With harmonic transition-state theory on rev-vdW-DF2, we obtain for the reaction Ti(C6H6)(NH3)* → Ti(C6H6)* + NH3* on N/Ti-terminated TiN(100) (remark: this method missed its lab check on barriers; the saddle has no imaginary mode on a rigid slab) a log₁₀ of the forward rate constant k$_f$ (s⁻¹) at 200 °C of 9.6, a log₁₀ of the forward rate constant k$_f$ (s⁻¹) at 300 °C of 10.1, a log₁₀ of the forward rate constant k$_f$ (s⁻¹) at 400 °C of 10.5 and a log10 of the reverse rate constant in s⁻¹ at 300 °C, per site at unit coverages of 10.3.
With harmonic transition-state theory on rev-vdW-DF2, we obtain for the elementary step SiF$_2$N(CH$_3$)$_2$* → SiFN(CH$_3$)$_2$* + F* on the Si-terminated (011) surface of PtSi (axes b < a < c) (remark: this method missed its lab check on barriers) a log₁₀ of the forward rate constant k$_f$ (s⁻¹) at 200 °C of 3.4, a log₁₀ of the forward rate constant k$_f$ (s⁻¹) at 300 °C of 5.1, a log₁₀ of the forward rate constant k$_f$ (s⁻¹) at 400 °C of 6.3 and a log10 of the reverse rate constant in s⁻¹ at 300 °C, per site at unit coverages of 4.2.
With harmonic transition-state theory on rev-vdW-DF2, we obtain for the reaction AlHCl* → AlH* + Cl* on Al-terminated θ-CuAl2(001) (remark: this method missed its lab check on barriers) a log₁₀ of the forward rate constant k$_f$ (s⁻¹) at 200 °C of 8.4, a log₁₀ of the forward rate constant k$_f$ (s⁻¹) at 300 °C of 9.1, a log₁₀ of the forward rate constant k$_f$ (s⁻¹) at 400 °C of 9.6 and a log10 of the reverse rate constant in s⁻¹ at 300 °C, per site at unit coverages of 9.0.
Calculations on the reaction AlH(acac)* → Al(acac)* + H* on Al/Ni-terminated NiAl(110) (acac: acetylacetonate) with harmonic transition-state theory on RPBE//rev-vdW-DF2 yield a log₁₀ of the forward rate constant k$_f$ (s⁻¹) at 200 °C of 12.0, a log₁₀ of the forward rate constant k$_f$ (s⁻¹) at 300 °C of 12.2, a log₁₀ of the forward rate constant k$_f$ (s⁻¹) at 400 °C of 12.4 and a log10 of the reverse rate constant in s⁻¹ at 300 °C, per site at unit coverages of 11.2.
With harmonic transition-state theory on rev-vdW-DF2, we obtain for the reaction AlH2(EtCp)* → AlH(EtCp)* + H* on Al/Co-terminated CoAl(110) (remark: this method missed its lab check on barriers) a log₁₀ of the forward rate constant k$_f$ (s⁻¹) at 200 °C of 12.9, a log₁₀ of the forward rate constant k$_f$ (s⁻¹) at 300 °C of 12.9, a log₁₀ of the forward rate constant k$_f$ (s⁻¹) at 400 °C of 13.0, a log10 of the reverse rate constant in s⁻¹ at 300 °C, per site at unit coverages of 12.5 and a log10 of the probability of reaction per surface impingement from the gas at 300 °C of 0.0.
Calculations on the step NH$_3$* + F* → NH$_2$* + HF* on Mo(110) with a preadsorbed F coverage of 10.7 nm⁻² (surface cell area 1.12 nm²) with harmonic transition-state theory on optB88-vdW//rev-vdW-DF2 (remark: the same calculation in rev-vdW-DF2 missed its lab check on clean surfaces' barriers; the layer rearranges into a higher form than its reference, and a lower one may exist; the layer has a lower arrangement that the search missed) yield a base-10 logarithm of the per-site forward rate constant in s⁻¹ at 200 °C and unit coverages of 1.3, a base-10 logarithm of the per-site forward rate constant in s⁻¹ at 300 °C and unit coverages of 3.3 and a base-10 logarithm of the per-site forward rate constant in s⁻¹ at 400 °C and unit coverages of 4.6.
Calculations on the reaction CH3C(C)CC(CH2)CH2* + O* → CH3C(C)CC(CH)CH2* + OH* on Ru(10-15) with harmonic transition-state theory on RPBE//rev-vdW-DF2 yield a base-10 logarithm of the per-site forward rate constant in s⁻¹ at 200 °C and unit coverages of -3.6, a base-10 logarithm of the per-site forward rate constant in s⁻¹ at 300 °C and unit coverages of -0.6, a base-10 logarithm of the per-site forward rate constant in s⁻¹ at 400 °C and unit coverages of 1.5 and a log10 of the reverse rate constant in s⁻¹ at 300 °C, per site at unit coverages of 1.9.
Calculations on the reaction CH2OH* → CHOH* + H* on Si-terminated tetragonal MoSi2(112) with harmonic transition-state theory on optB88-vdW//rev-vdW-DF2 (remark: the same calculation in rev-vdW-DF2 missed its lab check on barriers; the barrier may be too low, as DFT didn't follow the whole path) yield a log₁₀ of the forward rate constant k$_f$ (s⁻¹) at 200 °C of -2.0, a log₁₀ of the forward rate constant k$_f$ (s⁻¹) at 300 °C of 0.6 and a log₁₀ of the forward rate constant k$_f$ (s⁻¹) at 400 °C of 2.4.
Calculations on AlFI$_3$(a) → AlFI$_2$(a) + I(a) on the Al-terminated (110) face of Al$_3$Ti with harmonic transition-state theory on r2SCAN+rVV10//rev-vdW-DF2 (remark: the same calculation in rev-vdW-DF2 missed its lab check on barriers) yield a log₁₀ of the forward rate constant k$_f$ (s⁻¹) at 200 °C of 6.3, a log₁₀ of the forward rate constant k$_f$ (s⁻¹) at 300 °C of 7.4, a log₁₀ of the forward rate constant k$_f$ (s⁻¹) at 400 °C of 8.2 and a log10 of the reverse rate constant in s⁻¹ at 300 °C, per site at unit coverages of -0.8.
With harmonic transition-state theory on r2SCAN+rVV10//rev-vdW-DF2, we obtain for WHCl$_5$* dissociation to WCl$_5$* + H* at the (110) surface of tungsten (remark: the same calculation in rev-vdW-DF2 missed its lab check on barriers; a pose with a barely broken bond is lower; the saddle is mainly another motion than the bond's breaking) a log₁₀ of the forward rate constant k$_f$ (s⁻¹) at 200 °C of 11.7, a log₁₀ of the forward rate constant k$_f$ (s⁻¹) at 300 °C of 11.9 and a log₁₀ of the forward rate constant k$_f$ (s⁻¹) at 400 °C of 12.1.
Calculations on the reaction Ir(Cp)* → Ir(cyclo[CCHCHCHCH])* + H* on Ir(211) with harmonic transition-state theory on r2SCAN+rVV10//rev-vdW-DF2 (remark: the same calculation in rev-vdW-DF2 missed its lab check on barriers) yield a log₁₀ of the forward rate constant k$_f$ (s⁻¹) at 200 °C of 7.8, a log₁₀ of the forward rate constant k$_f$ (s⁻¹) at 300 °C of 8.7, a log₁₀ of the forward rate constant k$_f$ (s⁻¹) at 400 °C of 9.4 and a log10 of the reverse rate constant in s⁻¹ at 300 °C, per site at unit coverages of 5.0.
Calculations on CH$_3$N(C)CH$_2$* dissociation to CH$_3$N(C)CH* + H* at the (111) surface of rhodium with harmonic transition-state theory on rev-vdW-DF2 (remark: this method missed its lab check on barriers) yield a log₁₀ of the forward rate constant k$_f$ (s⁻¹) at 200 °C of 6.9, a log₁₀ of the forward rate constant k$_f$ (s⁻¹) at 300 °C of 8.1, a log₁₀ of the forward rate constant k$_f$ (s⁻¹) at 400 °C of 9.0 and a log10 of the reverse rate constant in s⁻¹ at 300 °C, per site at unit coverages of 7.8.
With harmonic transition-state theory on RPBE//rev-vdW-DF2, we obtain for the reaction Rh(CH2CHCH)* → Rh* + CH2CHCH* on Si-terminated MnP-type RhSi(011) (axes b < a < c) (remark: DFT didn't follow the whole path) a log₁₀ of the forward rate constant k$_f$ (s⁻¹) at 200 °C of 9.8, a log₁₀ of the forward rate constant k$_f$ (s⁻¹) at 300 °C of 10.3, a log₁₀ of the forward rate constant k$_f$ (s⁻¹) at 400 °C of 10.7 and a log10 of the reverse rate constant in s⁻¹ at 300 °C, per site at unit coverages of 11.7.
With harmonic transition-state theory on RPBE//rev-vdW-DF2, we obtain for HCHO(a) → CH$_2$(a) + O(a) on the Si-terminated (10$\bar{1}$2) face of TaSi$_2$ (remark: the surface itself rearranges) a log₁₀ of the forward rate constant k$_f$ (s⁻¹) at 200 °C of 5.2, a log₁₀ of the forward rate constant k$_f$ (s⁻¹) at 300 °C of 6.6, a log₁₀ of the forward rate constant k$_f$ (s⁻¹) at 400 °C of 7.6, a log10 of the reverse rate constant in s⁻¹ at 300 °C, per site at unit coverages of -4.9 and a log10 of the probability of reaction per surface impingement from the gas at 300 °C of -1.8.
Calculations on SiCl$_2$SiCl$_3$(ads) → SiCl$_3$(ads) + SiCl$_2$(ads) on ScSi(010) (Sc/Si termination, cell axes c < a < b) with harmonic transition-state theory on rev-vdW-DF2 (remark: this method missed its lab check on barriers; a bond is so stretched that an adsorbate may be little more than its pieces; only an estimate, as no saddle converged; further bonds break past the saddle) yield a log₁₀ of the forward rate constant k$_f$ (s⁻¹) at 200 °C of 9.6, a log₁₀ of the forward rate constant k$_f$ (s⁻¹) at 300 °C of 10.2 and a log₁₀ of the forward rate constant k$_f$ (s⁻¹) at 400 °C of 10.6.
With harmonic transition-state theory on RPBE//rev-vdW-DF2, we obtain for the decomposition of surface-bound AlH$_2$(CH$_3$O) to surface-bound AlH$_2$ and CH$_3$O on aluminum-terminated Al$_3$Ta(110) a log₁₀ of the forward rate constant k$_f$ (s⁻¹) at 200 °C of 6.5, a log₁₀ of the forward rate constant k$_f$ (s⁻¹) at 300 °C of 7.8, a log₁₀ of the forward rate constant k$_f$ (s⁻¹) at 400 °C of 8.7 and a log10 of the probability of reaction per surface impingement from the gas at 300 °C of 0.0.